First-principles data

compound & system & theory & remark & potential energy relative to the slab at rest and the projectile at infinity [eV] \\
\hline
F/Si(100) at a coverage of 13.5 atoms/nm² (starting from the clean p(2×2) buckled-dimer surface) & one impact of a neutral 25 eV Ar atom, incident along the normal, on a line that passes 0.72 Å from F 1.0 Å above the top and 1.81 Å from Si 0.2 Å below the top, slab at 0 K, at the moment of the greatest force on the projectile & r²SCAN+rVV10 on r²SCAN geometries & not checked against measurements; one trajectory, not a mean & 8.59 \\
clean W(100) surface & one impact of a neutral 15 eV He atom, incident along the normal, on a line that passes 0.55 Å from W at the top and 1.49 Å from W 1.5 Å below the top, slab at 0 K, at the moment of the greatest force on the projectile & PBEsol on r²SCAN geometries & not checked against measurements; one trajectory, not a mean & 11.52 \\
rearranged a-Si3N4 slab with NH2 and NH species & one impact of a neutral 35 eV Ar atom, incident along the normal, aimed at a point 0.1 Å from the middle of the widest gap between the top atoms, on a line that passes 1.87 Å from H 2.1 Å below the top and 0.54 Å from N 3.1 Å below the top, slab at 0 K, at the moment of the greatest force on the projectile & HSE06 on r²SCAN geometries & not checked against measurements; one trajectory, not a mean; a learned potential made the glass & 12.28 \\
graphite (0001) substrate & one impact of a neutral 56 eV Ar atom, incident along the normal, aimed at a point 0.1 Å from the highest C atom, on a line that passes 0.10 Å from C at the top and 1.36 Å from C at the top, slab at 0 K, at the moment of the greatest force on the projectile & RPBE on r²SCAN geometries & not checked against measurements; one trajectory, not a mean & 24.43 \\